Computed values

Ga₃NAs₂ (P3m1, trigonal), Si-on-As substitution (site 2 of 2), 1 in every 8 substituted
functional: PBEsol
N(E) within ~0.4 eV of EF: 0.137 states/eV per atom

Si5C (Imm2), neutral C interstitial, 30-atom cell
functional: PBEsol
N(E) within ~0.4 eV of EF: 0.132 states/eV per atom

CdIn2Se4 (P-42m)
functional: MACE-MPA-0 (machine-learned potential)
volume per atom: 30.8 A^3/atom

NiCuAl₂ (110) (P4/mmm, tetragonal), thickness t = 6.2 Å
functional: MACE-MPA-0 (machine-learned potential)
E_surf: 1.23 J m⁻²

RuAl2 (P-3m1), (10-10) surface, 4.9 Å film
functional: PET-OMat-S (machine-learned potential)
E_surf: 1.48 J m⁻²

HfZrMo4 (F-43m), V substituting for Hf, 1 in 4
functional: PBE
N(E) within ~0.4 eV of EF: 0.688 states/eV per atom

PbSi₅ (P3m1, trigonal)
functional: PBEsol
N(E) within ~0.4 eV of EF: 0.152 states/eV per atom

WSeS (C2/m), sheet, 1 layer
functional: PBE0@PBE
E_vac − E_VBM: 5.92 eV